Computed values

r2SCAN+U gives Mn5(SO4)(OH)8 (P-1) a hole mass (at 18° from [111]) of 12 m_e and a hole mass (at 10° from [11−1]) of 32 m_e.